Computed values

interstitial Mg in a-SiOₓ with stoichiometry parameter x = 1.75, charge 0, mean over cells
functional: r2SCAN
remark: not checked against measurements; the glass is a bond-switching model; an electronic state is unsure
barrier for 10 Å migration out of its deepest site: 2.76 eV

nickel interstitial in amorphous MgAl2O4, charge 0, mean over cells
functional: r2SCAN
remark: not checked against measurements; a learned potential made the glass
barrier for 10 Å migration out of its deepest site: 2.32 eV